First-principles data

RPBE gives orthorhombic AuMn₃Zn₂ (Cmmm) a density of states within about 0.2 eV of the Fermi level of 0.795 states/eV per atom, a spin polarisation near the Fermi level of -65.02 % and a largest spin moment on one atom of 3.339 μB.
SevenNet-0 (machine-learned potential) gives KPdIn (F-43m) a lowest optical phonon at the zone centre (negative if imaginary) of 87.73 cm⁻¹.